HSE06 hybrid DFT gives In2CdTe2 (space group P21/m) (remark: doubtful: it includes the strain energy of another functional's geometry) a formation energy of -0.22 eV per atom.

MACE-MPA-0+D3(BJ) (machine-learned potential) gives Bi2LaInO6 (space group R3) a volume of 15.8 Å³ per atom.

r2SCAN meta-GGA gives Zr3Ga4 (space group Immm) (-0.5% biaxial strain in the (001) plane) a density of states within about 0.2 eV of the Fermi level of 0.411 states/eV per atom, an energy relative to the unstrained cell of 0.863 meV/atom and a mean in-plane stress, positive in tension of -1.358 GPa.

DFT (PBEsol) predicts that CaMg6Lu (space group P-6m2) has a bulk modulus of 37 GPa.

PET-OMat-S (machine-learned potential) gives InB$_6$N$_4$As$_3$ (space group Imm2) a volume of 10.4 Å³ per atom.

DFT (PBEsol) predicts that Y3Ir (space group Cmcm) (at 4 GPa) has a density of states within about 0.2 eV of the Fermi level of 1.115 states/eV per atom.

HSE12 gives Sc$_2$RePt$_3$Si$_4$ (space group P$\bar{4}$m2) a calculated band gap of 0.00 eV.

SevenNet-0 (machine-learned potential) predicts that Lu2RhCuGe4 (space group Amm2) has a formation energy of -0.59 eV per atom.

r2SCAN meta-GGA gives Ga$_5$N$_4$P (space group I$\bar{4}$m2) ((001) in-plane biaxial strain of -0.5%) a density of states within about 0.2 eV of the Fermi level of 0.036 states/eV per atom, an energy relative to the unstrained cell of 0.498 meV/atom and a mean in-plane stress, positive in tension of -1.156 GPa.

DFT (PBEsol) predicts that Zr2WGe6 (space group C222) has a volume of 16.6 Å³ per atom.

r2SCAN meta-GGA predicts that SbTaO4 (space group Cmc21) has a hole mass (harmonic mean over directions) of 2.121 m_e.

Stillinger-Weber (force field) gives Zn$_3$SeTe$_2$ (space group Cc) a shear modulus (Hill average) of 28.36 GPa, a Young's modulus (Hill average) of 74.87 GPa, a Poisson's ratio (Hill average) of 0.320, a longitudinal speed of sound in a polycrystal of 4.393 km/s, a transverse speed of sound in a polycrystal of 2.260 km/s and an elastic Debye temperature of 252.9 K.

rVV10 predicts that C4Br6 (space group R-3m) (at 4.5 GPa) has a calculated band gap of 1.42 eV.

SevenNet-0 (machine-learned potential) predicts that ordered Ta$_{0.2}$Nb$_{0.8}$C (space group R$\bar{3}$m) (under an applied pressure of 6 GPa) has a volume of 11.2 Å³ per atom.

HSE06 hybrid DFT predicts that rhombohedral tetraaluminium tricarbide (shear strain of +1.12% between the [0001] and [11$\bar{2}$0] directions) has a calculated smallest direct gap of 2.917 eV, a hole mass (harmonic mean over directions) of 0.712 m_e, an energy relative to the unstrained cell of 0.520 meV/atom and a shear stress of 1.304 GPa.

DFT-LDA predicts that MnV2S2Se2 (space group C2/m) (spins parallel) has a density of states within about 0.4 eV of the Fermi level of 0.873 states/eV per atom, a spin polarisation near the Fermi level of -14.84 % and a largest spin moment on one atom of 1.723 μB.

r2SCAN meta-GGA predicts that Ag4WO5 (space group I4/m) (+2% biaxial strain in the (001) plane) has a strain normal to the (001) plane of -0.742 %.

rev-vdW-DF2 gives zinc monoselenide (space group R$\bar{3}$m) a mean electron effective mass of 0.19 electron masses. Experimentally, ZnSe (F-43m) has an electron mass of 0.16 m_e (zone-centre band edge, estimated for 0 K).

DFT (PBEsol) gives Ta2NbC3 (space group Cmcm) a density of states within about 0.4 eV of the Fermi level of 0.316 states/eV per atom.

vdW-DF2 gives BaMn$_2$Ge$_2$ (space group I4/mmm) (ISPIN = 1) a density of states within about 0.4 eV of the Fermi level of 1.711 states/eV per atom and an energy relative to the ferromagnetic start of 467.4 meV per Mn atom.

rev-vdW-DF2 predicts that Sb$_2$STe$_2$ (space group R$\bar{3}$m) has a volume of 29.7 Å³ per atom.

MACE-MPA-0 (machine-learned potential) gives BaZnSi (space group P6$_3$/mmc) ((10$\bar{1}$0) in-plane biaxial strain of +2.4%) an energy relative to the unstrained cell of 8.393 meV/atom and a mean in-plane stress, positive in tension of 1.959 GPa.

vdW-DF3-opt1 predicts that TaNiGa (space group F$\bar{4}$3m) has a calculated smallest direct gap of 0.254 eV.

r2SCAN meta-GGA predicts that ordered Mn$_2$HgS$_{2.5}$Se$_{0.5}$ (space group P3m1) has a volume of 24.1 Å³ per atom.

r2SCAN meta-GGA predicts that AgNaIn$_2$Te$_4$ (space group Pmm2) (remark: doubtful: it includes the strain energy of another functional's geometry) has an energy relative to the I-42m order of -2.373 meV/atom.

DFT (PBEsol) gives ordered Hf$_{0.5}$Ti$_{0.5}$ZrCoSi$_3$ (space group Cm) a density of states within about 0.4 eV of the Fermi level of 0.725 states/eV per atom.

SevenNet-l3i5 (machine-learned potential) gives Hf$_5$Fe (space group C2/m) a formation energy of -0.10 eV per atom.

HSE06+D3 gives C$_{16}$H$_8$N$_2$ (space group P$\bar{1}$) a calculated band gap of 2.18 eV.

r2SCAN meta-GGA gives Y$_4$AuAsSe$_2$ (space group P2/m) (+1.6% [010] uniaxial strain, lateral dimensions fixed) a mean distance to the nearest neighbour of 2.905 Å, a shortest distance from Au to its first shell of neighbours of 2.896 Å and a longest distance from Au to its first shell of neighbours of 2.914 Å.

DFT-LDA predicts that Mn$_2$CoGe (space group P4/mmm) has a volume of 11.2 Å³ per atom.

AM05 predicts that Ta$_{15}$Ru (space group Pm$\bar{3}$m) has a density of states within about 0.4 eV of the Fermi level of 1.171 states/eV per atom.

DFT-LDA predicts that VMnAl$_2$ (space group P4/mmm) ((001) in-plane biaxial strain of +1.5%) has a volume of 13.0 Å³ per atom.